Calculated properties

ordered In0.5Ga0.5Se0.5Te0.5 (Ima2), -1.2% biaxial strain in the (001) plane | r2SCAN | maximum first-shell Te–neighbour separation r_max: 2.826 angstrom | strain perpendicular to the (001) plane: 1.542 %